We ran HSE on the (100) Ba₂CoB₂O₆ surface (space group C2/m, No. 12) (4.2 Å thin film) (remark: not the ground state) and found that its net spin moment is 0.27 Bohr magnetons per atom.
We ran GGA-PBEsol on a thin film exposing the (110) face of Co₄Cu (~12 Å thick ({210} of the parent cubic lattice)) and found that its net spin moment is 1.36 Bohr magnetons per atom.
We ran HSE on SrIr2O6 (space group P-31m) and found that its net spin moment is 0.44 Bohr magnetons per atom.
We ran r²SCAN on the (110) Ti₄Fe₅Ga surface (space group P4/mmm, No. 123) (6.2 Å thin film) (remark: doubtful) and found that its net spin moment is 0.53 Bohr magnetons per atom.
When the (101̄0) CuAuO₂ surface (space group P6₃/mmc, No. 194) (10.3 Å thin film) is calculated with HISS, the net spin moment is 0.04 Bohr magnetons per atom.
When VFe3 (space group Fmmm) is calculated with optB88-vdW (remark: doubtful), the net spin moment is 1.30 Bohr magnetons per atom.
When the (100) MnNiCu₂ surface (space group I4/mmm, No. 139) (3.5 Å thin film) is calculated with HSE12s, the net spin moment is 1.42 Bohr magnetons per atom.
When V2FePt6 (space group P-62m) is calculated with TM (remark: not the ground state), the net spin moment is 0.31 Bohr magnetons per atom.
We ran GGA-PBEsol on a thin film exposing the (100) face of Co₂Ge (approx. thickness 7 Å, Ir instead of the outermost Co) and found that its net spin moment is 0.55 Bohr magnetons per atom.
We ran r²SCAN on the (100) CoPt₃ surface (space group I4/mmm, No. 139) (7.6 Å thin film) and found that its net spin moment is 0.78 Bohr magnetons per atom.
We ran r²SCAN+rVV10 on the (110) Ta₂Nb₂CrN₅ surface (space group I4mm, No. 107) (4.3 Å thin film) (remark: not the ground state) and found that its net spin moment is 0.23 Bohr magnetons per atom.
We ran HSE on a thin film exposing the (110) face of Co₂AlSi (thickness t ≈ 8 Å (ordered-cell indices), In substitution at the outermost Al sites) and found that its net spin moment is 0.38 Bohr magnetons per atom.
We ran r²SCAN on Rh₂Ni₂Cu₃ (space group C2/m, No. 12) and found that its net spin moment is 0.40 Bohr magnetons per atom.
When the (001) TlMnCl₃ surface (space group Pnma, No. 62) (7.2 Å thin film) is calculated with HSE, the net spin moment is 1.00 Bohr magnetons per atom.
When the (100) RbMoPO₅Cl surface (space group P4/nmm, No. 129) (6.5 Å thin film) is calculated with GGA-PBEsol, the net spin moment is 0.11 Bohr magnetons per atom.
We ran SCAN+rVV10 on CsRbMgCrH6 (space group P3m1) and found that its net spin moment is 0.20 Bohr magnetons per atom.
When the (110) surface of Fe3Co2Pd (space group P4/mmm) (5.8 Å film) is calculated with HSE, the net spin moment is 2.21 Bohr magnetons per atom.
We ran HISS on the (112̄0) CsMnBiCl₆ surface (space group P312, No. 149) (3.4 Å thin film) and found that its net spin moment is 0.56 Bohr magnetons per atom.
When the (110) Ti₃Au₅ surface (space group P4/mmm, No. 123) (4.8 Å thin film) is calculated with HSE, the net spin moment is 0.66 Bohr magnetons per atom.
When the (100) U₂Co₂Sn surface (space group P4/mbm, No. 127) (10.8 Å thin film) is calculated with r²SCAN (remark: doubtful), the net spin moment is 0.64 Bohr magnetons per atom.
We ran HSE03 on HoCu₂In (space group Fm3̄m, No. 225) and found that its net spin moment is 0.87 Bohr magnetons per atom.
We ran rVV10 on a 2D form of TiVSn₂S₈ (space group P2/m, No. 10) (1 monolayer) and found that its net spin moment is 0.05 Bohr magnetons per atom.
We ran r²SCAN on the (110) Fe₂Co surface (space group I4/mmm, No. 139) (7.9 Å thin film) and found that its net spin moment is 2.52 Bohr magnetons per atom.
We ran GGA-PBEsol on the (112̄0) IrCo₃Ni₂ surface (space group P3m1, No. 156) (6.4 Å thin film) and found that its net spin moment is 1.17 Bohr magnetons per atom.